Computed values

[r²SCAN] CaNi3 (10-11) surface [R-3m, No. 166]: work function Φ = 2.87 eV
[r2SCAN+U] NaGdTiO4 [Pbcm, No. 57]: maximum local moment m_max = 6.83 Bohr magnetons, saturation magnetization = 0.00 T, energy gain of the FM state over the most stable alternative spin configuration = -3 meV per magnetic atom
[r²SCAN] Sc12Ni5Bi [Immm, No. 71] (remark: the magnetic order is undecided): maximum local moment m_max = 0.31 Bohr magnetons, saturation magnetization = 0.05 T, abs((N_↑ − N_↓)/(N_↑ + N_↓)) at EF = 11 %
[r2SCAN+rVV10] ordered K0.8Na0.2Cl [R-3m, No. 166]: V/N = 28.3 Å³ per atom
[r²SCAN] Hf2TcCo (331) surface [Fm-3m, No. 225]: specific surface energy = 2.65 J m⁻²
[r²SCAN] C15 CaAl2 (100) surface: specific surface energy = 1.04 J m⁻²
[r2SCAN+rVV10] RaSbO2Cl (130) surface [Cmcm, No. 63]: IP = 4.85 eV
[r²SCAN] CaSi7N10 [Pc, No. 7]: modulus of elasticity in shear = 96 GPa, tensile modulus = 242 GPa